We ran ωB97M-V//ωB97X-D3(BJ) on the reaction SnCl₃(NiPr₂)(g) → SnCl₂(NiPr₂)(g) + Cl(g) (remark: not checked against measurements) and found that its energy required to break the bond at T = 0 K is 3.35 eV. We ran CCSD(T)//ωB97X-D3(BJ) on the gas-phase dissociation BH2(NMe2) → BH2 + NMe2 (remark: not checked against measurements) and found that its energy required to break the bond at T = 0 K is 5.68 eV.